Simulation summary

| compound | symmetry | functional | result |
|---|---|---|---|
| BaNiS2 | No. 63 | r2SCAN | nearest neighbours (Ni–S) 2.22 Å; nearest neighbours (Ba–S) 3.17 Å |
| KMgPu2Cl8 | P2/m | r2SCAN+rVV10 | magnetisation 0.38 T; spin polarisation at Fermi level 100 % |